{"formula": "Si3B22C4 (001)", "sg": "Cm, no. 8", "xc": "r2SCAN", "remark": "may be polar", "surface energy [J/m²]": 2.61}
{"formula": "Li2In3Bi3", "sg": "R3m", "case": "(10-17) surface", "xc": "r2SCAN", "surface energy [J/m²]": 0.35}
{"formula": "Ni2B", "sg": "I4/mcm, no. 140", "xc": "r2SCAN", "shear modulus [GPa]": 113.7, "Young's modulus [GPa]": 300}
{"formula": "Al2Cr3V", "sg": "P4mm, no. 99", "case": "double counting: fixed, bands: r2scan, kelvin: 600", "xc": "r2SCAN+DMFT at 600 K with a fixed double counting", "magnetic ions' share of the states at the poorer edge of the gap by DMFT, taken as 0 if there is no gap or a wide band sets it [%]": 0.00}